Formula & Space group & Method & E$_{form}$ [eV/atom] \\
\hline
tetragonal In$_{3}$PAs$_{2}$ & I$\bar{4}$m2 & PET-OMAD-S (machine-learned potential) & -0.20 \\
TiMoSi & P-62m & SevenNet-0 (machine-learned potential) & -0.75 \\